Calculated properties

crystal, symmetry, system, functional, remark, result
monoclinic HfO2, P21/c, "Al on Hf's site next to a vacancy of O, on the O site with 3 Hf neighbours at a mean 2.08 Å, net spin 1 μB at charge +2 and 0 μB at charge +1, in a metastable form at charge +1", HISS, from an extrapolated curve; such values missed their lab check, "E_rel (q = +2, from the q = +1 geometry) 1.68 eV; Huang–Rhys factor S for relaxation in charge state +2 from the geometry of charge state +1 67"
"third transition state in the aqueous cleavage of the Si-C bond of SiF3-CF3 (a cluster model of a low-k film, as made or after a plasma) by HF2⁻", -, "3 further explicit waters, etchant at 1 mol/L, associative path; at this point: Si-C breaks and 2 H transfers", B3LYP-D4/C-PCM, -, length of the Si–C bond to the leaving group 2.928 angstrom; imag. freq. (abs. value) 120 1/cm
non-crystalline In-Zn oxide of metal composition In:Zn = 5:1, -, "O atom (bonded to 4 In; 2.36 Å from the defect) at an O vacancy with one H 2.3 Å away (charge -1; as H on metal; the missing O was bonded to 1 In and 2 Zn; the metals nearest to the vacant site are Zn at 1.5 Å, Zn at 1.6 Å, In at 1.8 Å, In at 3.0 Å and In at 3.7 Å)", LAK on r²SCAN geometries, "such values missed their lab check; a learned potential made the glass; it may ionize in a larger cell; metals trap two of the electrons, and in HSE06 such forms are almost never as stable as charge +1", ¹⁷O quadrupolar coupling constant C_Q -2.05 MHz
cubic diamond (carbon), -, "substitutional Re (ReC), charge +1, 2 unpaired electrons, no free-carrier scattering", PBEsol (partly with r²SCAN force constants) + T-matrix and Boltzmann transport, "the same calculation in r2SCAN missed its lab check on dopants that give free carriers; leaves out scattering by the defect's spin or reorientation; rough, as it's largely extrapolated to long waves; from a small supercell, whose images affect the defect strongly", "κ_ph (T = 300 K, n_def = 1 × 10²¹ cm⁻³) 76.9 W/mK"
α-cristobalite SiO2(101) with 4.9 single silanols per nm², -, "band of the O-H stretch of OH bonded to Si (the higher in wavenumber of 2 such; one mode per cell) at the reacting site before the step La-O-H* + HfCl4 → La-O-HfCl3* + HCl (earlier: LaCp3 binds at O-H and loses Cp as CpH, then H2O replaces the grafted group's Cp with OH, releasing CpH (twice)), 1.6 nm² cell", r²SCAN+rVV10, "other bonds also changed, which the equation doesn't show", "average length of the stretching bonds 0.960 angstrom; interatomic force constant along the bond axis, from the Cartesian Hessian 50.4 eV/Å²"
trigonal tellurium, "P3121, No. 152", "Mg interstitial (Mg(i)), with the pure elements as reservoirs", HSE06 hybrid DFT, an unsure finite-size correction; a lower state may be missing; not checked against measurements, defect formation enthalpy with the Fermi energy at midgap -0.24 eV
hydroxylated α-Al2O3(0001) surface with 15.3 bridging OH groups per nm², -, "band of the antisymmetric deformation of CH3 bonded to C (2 modes per cell) at the reacting site after the step O-H* + Ru(EtCp)2 → O-Ru(EtCp)* + EtCpH, 1.4 nm² cell", r²SCAN+rVV10, such values missed their lab check in r2SCAN+rVV10; the product may have lower forms, "harmonic wavenumber of the lowest mode in the band 1493 1/cm; highest harmonic frequency in the band 1502 1/cm; harmonic infrared absorption frequency for surface-normal polarisation 1493 1/cm; band position (harmonic, electric vector parallel to the surface) 1502 1/cm"
Ti-doped polar orthorhombic HfO2 (Pca2₁) with Ti on 6.25% of cation sites, -, "clamped to the polar phase's (001) plane at 0% biaxial strain, in its own lowest orientation, one quasi-random Hf30Ti2O64 cell", HSE06 on r²SCAN+rVV10 geometries, not checked against measurements, "offset of the highest occupied level from that of the polar Pca2_1 film, aligned at the anions 0.00 eV; ΔE_CBM vs polar Pca21 film (anion alignment) 0.00 eV"
zirconium silicate, "I41/amd, No. 141", "substitutional N impurity at the O site (NO), net spin 2 μB at charge +3 and 1 μB at charge +2, in a metastable form at charge +2", HSE06 hybrid DFT, one charge is never the lowest (negative U); the same atoms are lower as another defect; such values missed their lab check, "E_rel (q = +3, from the q = +2 geometry) 1.58 eV; Huang–Rhys factor S for relaxation in charge state +3 from the geometry of charge state +2 50; effective phonon frequency ħΩ for charge state +3 in the +3/+2 configuration coordinate diagram 27 meV; E_rel (q = +2, from the q = +3 geometry) 1.89 eV; Huang–Rhys factor S for relaxation in charge state +2 from the geometry of charge state +3 42; effective phonon frequency ħΩ for charge state +2 in the +3/+2 configuration coordinate diagram 41 meV"
"AlI3 adsorbed on (110)-oriented, Al/Co-terminated CoAl after prior adsorption of 3.3 PF3 per nm²", -, 0.91 nm² cell, r²SCAN+rVV10//rev-vdW-DF2, the same calculation in rev-vdW-DF2 missed its lab check on clean surfaces; an adsorbed state may be short-lived; the slab's lower magnetic state isn't used, binding energy to the surface (negative if bound) -2.66 eV
Ta diffusion along the coincidence interface between Rh (111) and the O-terminated (0001) face of α-quartz SiO2, -, "matched at 13:4 surface cells, rotated by 13.9°, SiO2 strained by -1.5% and -1.5%", DFT (PBEsol), "the same calculation in r2SCAN missed its lab check; an idealized interface; metastable, as the host can rebuild around the defect", E_seg relative to the most stable bulk Rh site (negative = bound) -2.25 eV
Ta substituting for Si at the coincidence interface of Si-terminated CoSi2(111) with Ta-terminated WC-type TaN(0001), -, "one solute atom per 0.86 nm², matched at 7:12 surface cells, rotated by 10.9°, TaN strained by -2.2% and -2.2%", r2SCAN meta-GGA, "not checked against measurements; an idealized interface, with no sites tried inside the TaN; the conductor would break within itself first", "E_FS^seg, bulk CoSi2 substitutional site to CoSi2 fracture surface (negative if bound) -0.38 eV"
β-silicon nitride, -, "pair made of the H interstitial and the H interstitial (H(i)–H(i)), net spin 0 μB at charge +2 and 1 μB at charge +1", HSE06 hybrid DFT, "one charge is never the lowest (negative U); the pair isn't bound at some charges; one vibration describes it poorly; such barriers missed their lab check, and real ones can be far lower", classical hole capture barrier at charge +1 from the configuration coordinate diagram 0.07 eV
cubic yttrium oxide, "Ia-3, No. 206", "pair made of a substitutional N impurity at the O site and a substitutional N impurity at the O site (NO–NO), charge +2, spin 1, about C2 symmetry, nucleus: O with 4 Y at 2.22 to 2.35 Å, 3.03 Å from the atom with the most spin, mean of 2 alike", PBEsol on HSE06 geometries, -, isotropic ¹⁷O HFCC 0.48 MHz; ¹⁷O anisotropic HFCC A_aniso (A∥ = A_iso + 2A_aniso) -0.15 MHz; Voronoi atomic spin population ρ -0.001 electrons
pristine Ru(0001) slab, -, "gain peak (mostly the C-H stretch of CH3 bonded to N; the highest in wavenumber of 4 such) in the infrared difference spectrum (after less before, reacting groups only, field normal to the surface, 20 cm-1 line width) of the step Ta(NMe2)5 → Ta(NMe2)4* + NMe2*, 1.0 nm² cell", r²SCAN+rVV10, not checked against measurements; the product may have lower forms, "IR intensity increase ΔI per cell, as one line of the same peak height 6.4 km/mol"
gaseous Zn(OAc)2, -, name: bis(acetato)zinc, binary-encounter-Bethe (BEB) theory on G0W0 levels//ωB97X-D3(BJ), not checked against measurements, total ionization cross section at an incident electron energy of 12 eV 0.190 Å²; total ionization cross section at an incident electron energy of 15 eV 1.32 Å²; total ionization cross section at an incident electron energy of 20 eV 4.48 Å²; total ionization cross section at an incident electron energy of 30 eV 9.84 Å²; total ionization cross section at an incident electron energy of 50 eV 15.2 Å²; total ionization cross section at an incident electron energy of 70 eV 17.1 Å²
pristine iridium (111) substrate, -, "Si atom (bonded to 2 H and 2 N) of intact adsorbed SiH2(NEt2)2, coverage 0.63 per nm²", r²SCAN on r²SCAN+rVV10 geometries, "at best metastable, as a reacted form is lower; a charge-transfer final state, so the main line may lie higher", Bader charge of Si with the core hole (hole charge included) 2.42 e; increase in the adsorbate's Bader electron population with the core hole (an overestimate of the charge transfer) 0.50
amorphous 3:1:2 indium-gallium-zinc oxide, -, "O atom (bonded to 2 In and 2 Zn; 3.37 Å from the defect) at interstitial H (charge -1; as a hydroxyl; nearest metals In at 2.5 Å, In at 2.6 Å, Zn at 2.6 Å, Zn at 2.7 Å and Zn at 2.7 Å)", HSE06 on r²SCAN geometries, "such values missed their lab check; a learned potential made the glass; metals trap two of the electrons, and in HSE06 such forms are almost never as stable as charge +1; includes a lasting rearrangement of the glass", ¹⁷O quadrupolar coupling constant C_Q -2.04 MHz
pristine (100) facet of Cu, -, "ordered monolayer of the alcohol C10H5F17O (R-OH → RO* + ½ H2, R = 1H,1H,2H,2H-perfluorodecyl), 2.25 molecules per nm², 1 per cell", rev-vdW-DF2, not checked against measurements, grafting energy per molecule from the vapour onto the ungrafted surface (favourable when negative) -1.04 eV; monolayer formation energy per unit area from the uncoated surface and the gas (negative if favourable) -2.3 eV/nm²; work function of the surface without the monolayer 4.81 eV
Cu-for-Sc substitution at the CSL interface of Al3Sc(111) and WC-type TaN(0001) (N-terminated), -, "substituting on the most compressed Sc site, one solute atom per 0.87 nm², matched at 1:4 surface cells, rotated by 0°, TaN strained by -1.6% and -1.6%", r2SCAN meta-GGA, "not checked against measurements; an idealized interface, with no sites tried inside the TaN", segregation energy from substitutional solution in the Al3Sc bulk (negative when the solute is bound) -0.56 eV
adsorbed (CH3)3CNH2 → adsorbed CH3C(CH2)(CH3)NH2 + adsorbed H on Rh(111) bearing 2.5 Me-amd ligands per nm², -, "1.57 nm² cell, Me-amd: N,N'-dimethylacetamidinate", r²SCAN+rVV10//rev-vdW-DF2, the same calculation in rev-vdW-DF2 missed its lab check on clean surfaces' barriers; any barrier to entering the layer is left out; the slab's lower magnetic state isn't used, "apparent activation barrier, referenced to the gas-phase reactant -0.66 eV"
"polar orthorhombic (Pca21) HfO2 with La on 6.25% of the cation sites and compensating vacancies on 1.56% of the O sites, with the dopants filling adjacent cation planes in turn, normal to the polar phase's b axis", -, "stress-free, Hf30La2O63 cell, single domain, axis 1 the long one and 3 along the polarization as counted from fluorite", DFT-LDA, not checked against measurements, e33 -1.84 C/m2; e31 -1.53 C/m2; e32 -1.42 C/m2; e15 -0.26 C/m2; e24 0.68 C/m2
vanadium nitride, "P-6m2, No. 187", "rhenium impurity atoms dissolved, rich limits set by the pure elements or spontaneous vacancies, ignoring other compounds", PBEsol on r²SCAN geometries, the same calculation in r2SCAN missed its lab check, "equilibrium E_a for V-vacancy-assisted diffusion from the ground-state site, V-rich 7.33 eV; activation energy for V-vacancy-mediated diffusion at equilibrium under N-rich conditions, referenced to the most stable site 4.57 eV"
silicon carbide, "F-43m, No. 216", "in tension along [210], other stresses relaxed", DFT (PBEsol), -, tensile Cauchy stress σ at a strain of 1% 3.94 GPa; tensile Cauchy stress σ at a strain of 2.5% 9.75 GPa; tensile Cauchy stress σ at a strain of 5% 19.0 GPa; tensile Cauchy stress σ at a strain of 7.5% 27.6 GPa; tensile Cauchy stress σ at a strain of 10% 35.3 GPa; tensile Cauchy stress σ at a strain of 12.5% 41.8 GPa
K at an Mo site in a-MoN, -, mean over sites, RPBE on r²SCAN geometries, not checked against measurements; a learned potential made the glass; only 1 site gave a value; sites were chosen for an easy hop of the host's atom, solute–vacancy binding energy for an adjacent Mo vacancy (positive = attraction) 1.75 eV
a shorted capacitor of polar (Pca21) HfO2 (001) between CoAl(110) electrodes, -, "8 cation planes thick, CsCl-type CoAl strained to fit the film, abrupt single-domain model, polarization counted from cubic fluorite", LDA on r²SCAN+rVV10 geometries, the same calculation in r2SCAN+rVV10 missed its lab check; the electrode is strained by up to 7.3%; includes any change in the interface's bonding, electron barrier with polarization pointing away from the electrode minus that with it pointing toward the electrode -1.18 eV
ordered Hf0.5Zr0.5O2, "Pc, No. 7", "pair made of a substitutional Al impurity at the Hf site and a substitutional W impurity at the Hf site (AlHf–WHf), polar orthorhombic phase, Hf and Zr in alternate (001) planes, charge -2, spin 3/2, about C1 symmetry", PBEsol on HSE06 geometries, -, total aluminum spin population 0.00 electrons; total hafnium spin population 0.06 electrons; total oxygen spin population 0.71 electrons; total tungsten spin population 2.00 electrons; total zirconium spin population 0.23 electrons
fluorine interstitial (F_i) in amorphous Ga-Zn oxide with Ga:Zn = 5:1, -, "at a site where it rests at charge -1 as a fluoride ion, with F bonded to Ga at 1.96 Å, Zn at 2.23 Å, Fermi level at the conduction band minimum, against ½F2", HISS, a learned potential made the glass; not checked against measurements; one site in one model, E_f (q = -1) -4.27 eV
amorphous 3:1:1 indium-gallium-zinc oxide, -, nearest metal to an H on metal at an O vacancy holding one H (charge +1), r²SCAN ΔSCF, "not checked against measurements; a learned potential made the glass; without the cell's charged background, about 0.2 eV higher per unit of positive charge; some sites include a lasting rearrangement of the glass", "Ga 2p ⟨ΔE_b⟩ over 8 Ga sites (zero at the mean Ga binding energy of the film without defects) 0.13 eV; lowest shift in Ga 2p core-electron binding energy (ΔCEBE) among 8 gallium sites, measured from the gallium mean in the defect-free film -0.34 eV; XPS binding-energy shift of Ga 2p from the gallium average in the defect-free film (highest value among 8 sites where the probed atom is Ga) 0.61 eV; ΔBE(Ga 2p) vs. the defect-free film's Ga mean, avg. of the 3 sites bonded to 3 O + 1 H 0.04 eV; ΔBE(Ga 2p) vs. the defect-free film's Ga mean, avg. of the 5 sites bonded to 4 O + 1 H 0.19 eV; In 3d ⟨ΔE_b⟩ over 10 In sites (zero at the mean In binding energy of the film without defects) 0.14 eV"
the reaction Hf(NH3)I3* → Hf(NH3)I2* + I* on Hf/N-terminated HfN(100), -, -, harmonic transition-state theory on RPBE//rev-vdW-DF2, -, "log10 of the forward rate constant in s⁻¹ at 200 °C 10.6; log10 of the forward rate constant in s⁻¹ at 300 °C 10.9; log10 of the forward rate constant in s⁻¹ at 400 °C 11.1; log10 k_b (s⁻¹ per site, unit coverages) at 300 °C 8.9"
vanadium aluminum carbide, "P63/mmc, No. 194", Ga diffusing interstitially, RPBE on r²SCAN geometries, not checked against measurements, "in-plane migration barrier, (001) plane 0.17 eV; upper limit on the migration energy for diffusion in all three dimensions 6.05 eV; transition-state solution energy of Ga, highest saddle, vs. elemental bulk Ga 3.24 eV"
gas-phase abstraction Rh(EtCp)(chd) + Br → Rh(cyclo[CH2CHCHCHCHCH])(EtCp) + HBr, -, "chd: 1,3-cyclohexadiene", ωB97M-V//ωB97X-D3(BJ), this method missed its lab check on transition metals' reaction enthalpies, enthalpy of reaction at 298 K -21.1 kJ mol⁻¹; free enthalpy of reaction Δ_rG at 100 °C and 1 bar -34.3 kJ mol⁻¹; free enthalpy of reaction Δ_rG at 200 °C and 1 bar -37.9 kJ mol⁻¹; free enthalpy of reaction Δ_rG at 300 °C and 1 bar -41.6 kJ mol⁻¹; free enthalpy of reaction Δ_rG at 400 °C and 1 bar -45.2 kJ mol⁻¹